DFT results

compound, space group, method, result, lab value
Fe8As (iron arsenide), "I4/mmm, tetragonal", r²SCAN, magnetic moment 2.41 Bohr magnetons per atom, -
wurtzite-derived MnGeN2, -, r2SCAN+rVV10, D_calc 5.50 g/cm³; decomposition energy ΔEd (compound minus competing phases) -29 meV per atom; E_coh per atom 4.74 eV per atom, "density 5.15 g/cm³ (MgGeN2 type, orthorhombic, hydrostatic displacement in CCl4)"
Ba2Be2HfO6 (barium beryllium hafnium oxide), "R-3m, rhombohedral", HSE, heat of formation -3.07 eV per atom, -
ErGaO3 (erbium gallium oxide), "Pnma, orthorhombic", GGA-PBE, volume per atom 11.2 Å³/atom, -
La13Mn2Cu2Ag2, Immm, r²SCAN, magnetic moment 0.00 Bohr magnetons per atom, -
ZrTe5 (zirconium telluride), "Cmcm, orthorhombic", r2SCAN+D4, heat of formation -0.58 eV per atom, -
Pb3O2(TeO3), "Cmc21, orthorhombic", GGA-PBE, heat of formation -1.07 eV per atom, -
NiFeO3 (nickel iron oxide), "R3, rhombohedral", r²SCAN, heat of formation -1.32 eV per atom, -
half-Heusler ZrPdGe, F-43m, r²SCAN, volume per atom 19.2 Å³/atom, -
ScZr2Si3, Cmcm, GGA-PBE, volume per atom 17.8 Å³/atom, -
LiSrAuC4, C2, r²SCAN, D_calc 4.49 g/cm³; E_coh per atom 5.17 eV per atom, -
Zn2TeCl2, "I-4m2, tetragonal", r2SCAN+D4, D_calc 4.25 g/cm³; decomposition energy ΔEd (compound minus competing phases) 84 meV per atom, -